First-principles data

Measurements on unstrained MnNi (L1_0, P4/mmm) find a band gap of 0 eV (a metal, no gap). Within DFT (PBE), B2 MnNi (biaxially strained by -1% in the (001) plane) is found to have a calculated VBM–CBM gap of 0.0 eV.
When unstrained InS (orthorhombic, Pnnm) is measured, the electron mass is 0.4 m_e. InS (C2/m) (biaxially strained by -1% in the (001) plane) was studied in r²SCAN+rVV10, where its conduction-band effective mass equals 0.33 m₀.